Computed values

- perovskite modification of NaTaO3, (001) film at +3% biaxial strain, space group Cc, pseudocubic axes a ≤ b: PBEsol on r2SCAN+rVV10 geometries (remark: not checked against measurements) site-averaged aa component of the Na Born effective charge tensor 1.12 e, bb component of the Born effective charge tensor averaged over Na sites 1.12 e, mean Z*_cc(Na) 1.10 e, site-averaged aa component of the Ta Born effective charge tensor 7.60 e, bb component of the Born effective charge tensor averaged over Ta sites 7.60 e, mean Z*_cc(Ta) 8.07 e